Computed values

1. CaF2-type NiSi<sub>2</sub>, (111) surface, 6.2 Å thick layer: DFT (PBEsol) calculated band gap 0.00 eV